Computed values

Q: What does transition-state theory on rev-vdW-DF2//r²SCAN+rVV10 (no better than guessing on published processes) give for the initial uptake of tetrakis(dimethylamido)hafnium after the inhibitor (dimethylamino)trimethylsilane (100 Pa; a full layer wherever it stays) on bare TiN(100) versus amorphous HfO2 with 6.7 OH per nm² (P_prec = 10 Pa) (remark: this method missed its lab check on sticking probabilities; first steps on ideal surfaces, not a film's selectivity; one patch of a glass that a learned potential made; the limits are for a further step that takes 1 s or no time; this approach missed its lab check on selectivity; uptake on HfO2 is rough; uptake on TiN(100) may be too high)?
A: The lower limit of log10 of the uptake rate on TiN(100) over that on HfO2 (150 °C) is 7.3, the lower limit of log10 of the uptake rate on TiN(100) over that on HfO2 (250 °C) is 8.0, the upper limit of log10 of the uptake rate on TiN(100) over that on HfO2 (150 °C) is 20.2 and the upper limit of log10 of the uptake rate on TiN(100) over that on HfO2 (250 °C) is 18.4.